Simulation summary

Q: What does r²SCAN + SOC give for ordered AlAs0.5P0.5 [P-4m2, #115]?
A: The undoped Seebeck coefficient (900 K) is -253 μV/K.

Task: estimate the r2SCAN result for ordered Ga0.5Al0.5N [P3m1, #156].
Answer: compliances at 0 K (S11 + S12) 2.15 1/TPa, compliances at 0 K (S13) -0.51 1/TPa and compliances at 0 K (S33) 2.76 1/TPa

Task: estimate the r2SCAN result for alpha-lithium alanate.
Answer: mean on site force constant (Li) 40 N/m, mean on site force constant (Al) 272 N/m and mean on site force constant (H) 84 N/m

Q: What does r2SCAN give for Ti3Nb2C4 [C2/m]?
A: The rms displacement along one axis at 298 K (Ti) is 0.052 Å, the rms displacement along one axis at 298 K (Nb) is 0.050 Å and the rms displacement along one axis at 298 K (C) is 0.059 Å.

Q: What does r²SCAN+U give for FeTiO3 [P1]?
A: The rms displacement at 298 K (O, a) is 0.074 Å, the rms displacement at 298 K (O, b) is 0.073 Å and the rms displacement at 298 K (O, c) is 0.077 Å.

Q: What does HSE06 + SOC give for AgIn2AsS2 [I-4m2, #119]?
A: The undoped carriers of each sign (600 K) is 7.8e+15 per cm³ and the undoped carriers of each sign (900 K) is 2.1e+17 per cm³.

Task: estimate the r2SCAN result for zirconium pyroarsenate [C2/c, #15] (600 K).
Answer: frequency below which heat is carried in 100 nm grains (50%) 64 cm-1 and frequency below which heat is carried in 100 nm grains (90%) 303 cm-1

Q: What does r²SCAN+U and PBEsol+U give for BaMoO3 [C2221]?
A: The largest shear thickness coupling k2 is 0.6 %, the largest clamped film e31f is 0.31 C/m² and the largest harvesting figure is 0.53 GPa.